r2SCAN+rVV10 with HSE06 band edges run on 2D heterostructure CdBr2/ZrSeS (remark: this method failed a lab check: barrier for holes) finished: VBO (bottom layer relative to the top layer) = 1.63 eV
r2SCAN meta-GGA run on interface between W3Nb and HfO2 (remark: a learned potential made the glass; this method failed a lab check: effective work function on HfO₂) finished: EWF = 3.78 eV
r2SCAN+rVV10 run on BiO2(100) [C2/c] grown on AlInN2(010) [Pmc21] [wurtzite (10-10)], fit 2 finished: work of separation = 1.13 J m-2, smallest cross-interface atomic separation = 2.10 Å, potential step due to the interface dipole = -1.41 eV
r2SCAN+rVV10 with HSE06 band edges run on ZnS(100) [F-43m]/BaTiO3(010) [Amm2] junction finished: VBO (film relative to the substrate) = 1.62 eV, CBO (film relative to the substrate) = 1.51 eV
HSE06 with spin–orbit coupling run on junction between In0.3125Al0.625Ga0.0625P and InAlAs (In fraction 0.125), (001) orientation, at the in-plane lattice constant of In0.375Ga0.625P finished: CBO (second layer relative to the first layer) = 0.0506 eV, VBO (first layer relative to the second layer) = -0.440 eV, calculated band gap of the first layer = 2.19 eV, calculated band gap of the second layer = 1.80 eV
r2SCAN+rVV10 run on LaRh(010) [Cmcm] grown on BaO2(001) [I4/mmm] (remark: this method failed a lab check: work of separation) finished: work of separation = 2.67 J m-2
r2SCAN+rVV10 run on NbN(100) [Fm-3m] grown on Ni5Ge3(100) [C2] finished: work of separation = 2.54 J m-2, smallest cross-interface atomic separation = 1.92 Å, CPD = -1.63 eV
r2SCAN+rVV10 run on MgSe(100) [Fm-3m] grown on Si(100) [Fd-3m], fit 2 finished: smallest cross-interface atomic separation = 2.46 Å, potential step due to the interface dipole = -1.57 eV
r2SCAN+rVV10 with HSE06 band edges run on C2/m NbSb2(20-1) on Ia-3 Gd2O3(110) (remark: this method failed a lab check: a barrier's change between two metals on one substrate; 4f levels left out) finished: φ_Bn = 2.31 eV, φ_Bp = 3.08 eV
r2SCAN+rVV10 run on I4/mmm WSi2(110) on Fm-3m Rh2P(111) finished: work of separation = 3.82 J m-2, smallest cross-interface atomic separation = 2.38 Å, CPD = -0.381 eV
r2SCAN+rVV10 with HSE06 band edges run on P63/mmc CuAlO2(10-10) on Fd-3m Si(100), fit 2 finished: VBO (film relative to the substrate) = -1.82 eV, CBO (film relative to the substrate) = 0.563 eV
r2SCAN+rVV10 run on CdTe(110) [F-43m] grown on ThO2(110) [Fm-3m] finished: work of separation = 0.415 J m-2, smallest cross-interface atomic separation = 2.16 Å, potential step due to the interface dipole = 1.15 eV